Simulation summary

Formula	System	Functional	Remark	¹⁴N isotropic hyperfine coupling constant [MHz]	¹⁴N anisotropic hyperfine constant b (A∥ = a + 2b) [MHz]	e²Qq/h (¹⁴N) [MHz]	Spin density integrated over the atom's Voronoi cell [electrons]
β-silicon nitride	silicon-site arsenic, charge 0, spin 1/2, about Cs symmetry, nucleus: N with 2 Si at 1.73 Å and 1 As at 1.84 Å, 1.84 Å from the atom with the most spin	PBEsol on HSE06 geometries	this charge is never the stable one	32.3	3.40	-2.83	0.070